wurtzite CdS, Ag interstitial (Ag_i)
functional: r2SCAN+rVV10
Bader charge of the Ag atom in charge state +1: 0.41 e

ordered Hf0.5Zr0.5O2 (Pc, #7), H–Ta defect pair (H_i–Ta_Hf), alloy with ordered site occupancies, energetically preferred defect structure taken separately for each charge
functional: r2SCAN meta-GGA
remark: the supercell may bias an open shell's anisotropy; not checked against measurements
minimum eigenvalue of the elastic dipole tensor P(q = -1), electron chemical potential at the VBM (positive for a defect that expands the host): -2.3 eV
intermediate principal value of the elastic dipole tensor (positive = expansive) for charge state -1, Fermi level at the VBM: 0.3 eV
most positive principal value of the elastic dipole tensor for charge state -1, Fermi level pinned at the VBM (positive for an expansive defect): 11.0 eV

bare Ru(0001), band of the antisymmetric C-H stretch of CH3 bonded to three Ru (2 modes per cell) at the reacting site before the step Me* → CH2* + H* (earlier: Me is adsorbed alone), 1.0 nm² cell
functional: r2SCAN+rVV10
remark: not checked against measurements
I_IR per cell (E ⊥ surface): 0.0 km/mol

amorphous In-Ga-Zn oxide (In:Ga:Zn = 3:1:1), In atom (bonded to 5 O; 3.78 Å from the defect) at interstitial H (charge +1; as a hydroxyl; nearest metals Ga at 2.4 Å, In at 2.6 Å, In at 2.7 Å, Zn at 2.8 Å and In at 3.0 Å)
functional: HSE06 on r2SCAN geometries
remark: such values missed their lab check, which had only other elements; a learned potential made the glass
nuclear quadrupole interaction constant C_Q(¹¹⁵In): -344 MHz

gas-phase formation of MoClF4 and BCl2F from MoF5 and BCl3 via ligand exchange
functional: r2SCAN-D4//ωB97X-D3(BJ)
remark: not checked against measurements
reaction enthalpy ΔH_r (298 K): -63.7 kJ mol⁻¹

alpha-quartz SiO2(0001) bearing 9.7 geminal silanol groups per square nanometer, surface O atom (bonded to Si; accepting 2 H bonds from O; 0.2 Å below the adsorbate-free surface's top heavy atom) beside reacted Al(NMe2)3 (turned into C6H20AlN3 (with H2 from the slab, on O)), θ = 0.70 nm⁻²
functional: HSE06 ΔSCF on r2SCAN+rVV10 geometries
remark: its lab check passed, but had no case like this; other products may be lower
binding energy E_b of the oxygen 1s level with respect to the vacuum level of the surface without adsorbates (calibrated to one measured line): 535.91 eV
O 1s chemical shift referenced to the substrate's own O 1s line: -2.07 eV

aqueous oxidation of the Si-Si bond of Si(BH3⁻)(SiH3)(OH)-SiH3 (a cluster model of silicon with boron) by peracetic acid, oxidation by a one-step mechanism, 1 mol dm⁻³ etchant, 3 explicit water molecules added
functional: r2SCAN-D4/SMD//B3LYP-D4
remark: this method missed its lab check
ΔG‡ (separated-reactant reference), 2 Si-O bonds form while Si-Si and O-O break and 2 H transfer, 25 °C: 58.1 kJ mol⁻¹

cleavage of the Sc–N bond by HCl in water for the ScCl2(H2O)-NHSc(OH)2(H2O) cluster model of ScN, microsolvated by 3 additional H2O, c(preassociated etchant) = 1 mol/L, entering ligand first adds to the metal center
functional: LC-ωPBE-D3(BJ)/SMD//B3LYP-D4
remark: this method missed its lab check; includes the metal's uptake of water; the metal may hold too few waters; forms with a further bridge, which can be much lower, were left out
reactant-complex free energy at 25 °C, referenced to the free reactants: -119.5 kJ mol⁻¹
relative Gibbs energy of TS1 (Sc-Cl formation, 25 °C, separated reactants taken as zero): -93.6 kJ mol⁻¹
relative Gibbs energy ΔG of the intermediate (bond uncleaved, incoming non-water group bound to the metal, 25 °C, separated reactants as zero): -140.4 kJ mol⁻¹
ΔG‡ of the second TS (Sc–N scission with H transfer, 25 °C) measured from the separated reactants: -74.3 kJ mol⁻¹
ΔG of the product complex vs. separated reactants (25 °C): -181.4 kJ mol⁻¹

(101)-oriented TiO2/HfO2 superlattice in the rutile structure, alternating 1 and 3 cation planes, zero stress, space group Pc, ideal rutile axes
functional: DFT-LDA
remark: not checked against measurements; the cell is polar, so this may be a frozen ferroelectric's response; undoped rutile TiO2 comes out much too soft
formal-charge ionic polarization: 7.5 μC/cm²

C1 N1 Ti2 (I41/amd, #141), Sb diffusing by the vacancy mechanism, ordered alloy, substitutional on the Ti site, paired with a Ti vacancy
functional: optB86b-vdW on r2SCAN geometries
remark: not checked against measurements; activation energies built on it missed their lab check
E_m (3D): 4.41 eV
highest saddle-point energy for solute jumps, relative to the most stable solute–vacancy pair: 2.61 eV

monoclinic HfO2 (P21/c, #14), H–Nb defect pair (H_i–Nb_Hf), total magnetic moment 0 μB for q = 0 and 1 μB for q = -1
functional: HISS
remark: the host also self-traps holes; such values missed their lab check
vertical emission energy for radiative hole capture at charge state -1: 3.75 eV
vertical photoionization energy for hole emission from charge state 0: 5.72 eV

indium zinc oxide (amorphous, 1 In per 5 Zn), O atom (bonded to 4 Zn; 2.84 Å from the defect) at an O vacancy holding one H (charge +1; as H on metal; the missing O was bonded to 4 Zn; nearest metals Zn at 1.9 Å, Zn at 2.0 Å, Zn at 2.0 Å, Zn at 2.6 Å and In at 3.0 Å)
functional: r2SCAN meta-GGA
remark: such values missed their lab check; a learned potential made the glass
oxygen-17 quadrupolar coupling C_Q: 4.07 MHz
quadrupolar asymmetry parameter η_Q: 0.38

α-GaN, Pt atom occupying a Ga lattice site (Pt_Ga), charge +1, spin 1, about Cs symmetry, nucleus: Ga with 4 N at 1.93 to 1.99 Å, 3.16 Å from the atom with the most spin, mean of 2 alike
functional: r2SCAN on HSE06 geometries
remark: the ground state is unsure; the isotropic part lacks core polarization; in a test radical the isotropic part was over 25% off the all-electron value
isotropic hyperfine parameter a(⁶⁹Ga): -11.2 MHz
b(⁶⁹Ga) (axial hf term, A∥ = a + 2b): 0.55 MHz

rupture of the Si-N bond of Si(NHSiH3)2(OH)-NHSiH3 (cluster model of silicon nitride) in aqueous solution by the anion HO2⁻ with its O-O bond kept, 3 added explicit waters, c(etchant) = 1 mol/L, along the associative path
functional: ωB97M-V/C-PCM//B3LYP-D4
remark: this method missed its lab check; in ωB97M-V/SMD it lies below a neighboring minimum, so is no barrier from that side
G_rel of the 3rd TS (Si-N bond-breaking step, T = 25 °C, zero at isolated reactants): 30.8 kJ mol⁻¹

the reaction Rh(MeCp)(chd)* + O* → Rh(MeCp)* + cyclo[CH(O)CHCH2CH2CHCH]* on Rh(100), chd: 1,3-cyclohexadiene
functional: harmonic transition-state theory on RPBE//rev-vdW-DF2
remark: an adsorbed state has a lower form, perhaps behind a barrier; the path may rise further; only an estimate, as no saddle converged
common logarithm of the rate constant of the forward reaction in s⁻¹ per site, at 200 °C and unit coverages: 1.4
common logarithm of the rate constant of the forward reaction in s⁻¹ per site, at 300 °C and unit coverages: 3.1
common logarithm of the rate constant of the forward reaction in s⁻¹ per site, at 400 °C and unit coverages: 4.4

Ir (Fm-3m), Ar migration by the interstitial mechanism
functional: r2SCAN+rVV10 + harmonic transition-state theory on rescaled r2SCAN geometries and vibrations
remark: not checked against measurements; the small cell strains the interstitial, raising its energy; the small cell strains the saddle, raising its energy; most of the impurity would be trapped at vacancies, so a measured diffusivity would be lower
log10 diffusivity (m²/s, T = 100 °C): -22.0
log10 diffusivity (m²/s, T = 400 °C): -14.9
log10 diffusivity (m²/s, T = 800 °C): -11.5
activation energy for diffusion from the Arrhenius slope at 400 °C: 1.19 eV
log₁₀[D₀/(m² s⁻¹)] at 400 °C: -6.0

reactant complex (RC) of the protolysis RuF5(g) + HBr(g) → RuBrF4(g) + HF(g), quartet state
functional: ωB97X-D3(BJ)
interatomic distance R(Ru-F) for the bond cleaved during the reaction: 1.84 Å
ruthenium-fluorine bond order from Mayer analysis for the bond that the reaction breaks: 0.83
interatomic distance R(H-Br) for the bond cleaved during the reaction: 1.43 Å
hydrogen-bromine bond order from Mayer analysis for the bond that the reaction breaks: 0.94
Ru–Br distance (bond formed in the reaction): 2.64 Å
Ru–Br Mayer BO (bond made in the reaction): 0.53

wurtzite AlN, S–Ca defect pair (S_N–Ca_Al), charge +1, spin 1/2, about Cs symmetry, nucleus: Al with 4 N at 1.86 to 1.90 Å, 1.9 Å from the atom with the most spin, mean of 2 alike
functional: HSE06 hybrid DFT
∫(ρ↑ − ρ↓) dV over the atom's Voronoi cell: -0.005 electrons
site-projected net spin of s character (PAW sphere): -0.003 electrons
p-orbital spin population in the atom's PAW sphere: -0.006 electrons
integrated d spin density inside the atomic PAW sphere: 0.003 electrons

theta-Al2O3, N–Ga defect pair (N_O–Ga_Al), charge 0, spin 1/2, on the Al site with 4 O at a mean 1.77 Å and the O site with 3 Al at a mean 1.79 Å, about C1 symmetry, nucleus: Al with 5 O at 1.88 to 2.02 Å and 1 N at 1.90 Å, 1.9 Å from the atom with the most spin
functional: HSE06 hybrid DFT
remark: the isotropic part lacks core polarization
isotropic component of the aluminum-27 hyperfine interaction: -29.3 MHz
²⁷Al dipolar hyperfine coupling b (A_∥ = a_iso + 2b): 0.81 MHz

decomposition of RuF5* to RuF4* + F* on Ru/Si-terminated RuSi(110) in the CsCl structure type, preloaded with 14.4 Si/nm², supercell area of 0.97 nm²
functional: optB88-vdW//rev-vdW-DF2
remark: the same calculation in rev-vdW-DF2 missed its lab check on clean surfaces' barriers; no saddle was found on the path; further bonds break past the saddle
peak energy of the proposed reaction pathway with respect to the gaseous reactant: -5.56 eV

B1 N1 (F-43m, #216), vanadium atom occupying a B lattice site, total magnetic moment 2 μB for q = 0 and 3 μB for q = -1
functional: HISS
remark: this method missed its lab check
(0/-1) defect level above the top of the valence band: 5.91 eV
(0/-1) defect level below the bottom of the conduction band: 0.74 eV

In-Ga-Zn oxide (amorphous, 1:3:2 metal atomic ratio), In atom (bonded to 4 O and 1 H; to 5 O without the defect; 1.96 Å from the defect) at interstitial H (charge -1; as H on metal; nearest metals Zn at 1.8 Å, In at 2.0 Å, Zn at 2.0 Å, Ga at 3.1 Å and Zn at 3.6 Å)
functional: LAK on r2SCAN geometries
remark: such values missed their lab check, which had only other elements; a learned potential made the glass; usually not the lowest form at this charge; includes a lasting rearrangement of the glass
nuclear quadrupole interaction constant C_Q(¹¹⁵In): 282 MHz

Hf(NEtMe)4 adsorbed on a free monolayer of WS2, not dissociated, surface concentration 0.72E14 cm-2
functional: r2SCAN+rVV10
net atoms-in-molecules (Bader) charge on the adsorbate: 0.03 e
vacuum level shift upon adsorption: -0.24 eV

initially clean Ta(110) after adsorption of 4.3 O atoms per nm², removal of one surface atom as TaO2(g), 0.92 nm² supercell
functional: RPBE//r2SCAN+rVV10
remark: not checked against measurements; an upper bound
E_rem, lowest value among the sites found, any ligands sourced from the surface: 8.01 eV

zinc-blende InP, P–P defect pair (P_In–P_In), charge -1, spin 1/2, about C1 symmetry, nucleus: P with 2 P at 2.23 to 2.24 Å, part of the defect and with the most spin
functional: PBEsol on HSE06 geometries
remark: this charge is never the stable one; the isotropic part lacks core polarization; in a test radical the isotropic part was over 25% off the all-electron value
isotropic ³¹P hyperfine coupling constant: 423 MHz
b(³¹P) (A∥ = a + 2b): 110 MHz

the gas-phase protolysis SnCl2 + CH3CH2OH → Sn(CH3CH2O)Cl + HCl
functional: collision-limit rate theory on CCSD(T)//ωB97X-D3(BJ)
remark: the same calculation in ωB97M-V missed its lab check on rates; no saddle was found, and the real rate may be far lower
upper bound on log10(k_∞/cm³ molecule⁻¹ s⁻¹) at 100 °C: -16.2
upper bound on log10(k_∞/cm³ molecule⁻¹ s⁻¹) at 200 °C: -15.0
upper bound on log10(k_∞/cm³ molecule⁻¹ s⁻¹) at 300 °C: -14.2
upper bound on log10(k_∞/cm³ molecule⁻¹ s⁻¹) at 400 °C: -13.6

Ba,Mo-codoped polar orthorhombic HfO2 (Pca2₁) with 3.12% Ba and 3.12% Mo on the cation sites, no applied stress, random alloy modelled by one Hf30BaMoO64 SQS, single-domain, axis convention: 1 the longest axis, 3 parallel to P on the fluorite-referenced branch
functional: r2SCAN meta-GGA
remark: not checked against measurements; uncertain, as one strain is very soft; functionals disagree widely
piezo coefficient d33: -2.2 pm/V

In-Ga-Zn oxide (amorphous, 2:3:1 metal atomic ratio), O atom (bonded to 3 In; 2.73 Å from the defect) at an O vacancy (charge +2; the missing O was bonded to 2 In, 1 Ga and 1 Zn; nearest metals In at 2.3 Å, Zn at 2.3 Å, In at 2.9 Å, Ga at 2.9 Å and Ga at 3.4 Å)
functional: HSE06 on r2SCAN geometries
remark: such values missed their lab check; a learned potential made the glass
oxygen-17 quadrupolar coupling C_Q: 5.67 MHz

interstitial hydrogen close to the interface of o-Hf0.5Zr0.5O2(100) with amorphous Al2O3, 0.9 Å into the orthorhombic Hf0.5Zr0.5O2 from interface 2, bonded to 1 O at charge +1, bonded to 1 Al + 1 Hf + 1 Zr at charge -1
functional: HSE06 hybrid DFT
remark: one site in one model; a metastable level; the H stays a proton, with its electrons on the stack's own atoms; this method missed its lab check
defect level (0/-1) above E_V of a-Al2O3: 1.98 eV
(0/-1) charge transition level below the CBM of amorphous Al2O3: 3.46 eV

a bilayer of GaSe-type Ga2SSe (S-Ga-Ga-Se from the bottom) on H-MoTe2 in AbA CaaC stacking, sites lettered from the bottom, anions in capitals, strained to a common lattice
functional: HSE06-D3(BJ) on r2SCAN+rVV10 geometries
remark: not checked against measurements; sensitive to the layer spacing, which this method didn't relax
energy relative to AbA BccB stacking: 16.08 meV per unit cell

Mn on Si sites of the (101) twin boundary in the C54 polymorph of TiSi2, solute loading 2.49 atoms nm⁻², a the shortest axis, c the longest
functional: r2SCAN meta-GGA
d_min(Mn-Si): 2.55 Å
d_min(Mn-Ti): 2.66 Å
net Bader charge of the Mn solute atom: 0.15 e
GB expansion along the plane normal, referenced to the clean GB: 0.08 Å
moment on the Mn solute atom: 3.25 μ_B

zb-Al0.67Sc0.33N with 8.33% As on the anion sublattice, unstressed, disorder represented by a single Al32Sc16N44As4 quasirandom cell
functional: r2SCAN meta-GGA
remark: the same calculation in HSE06 missed its lab check
calculated bandgap energy (counting any defect levels): 1.72 eV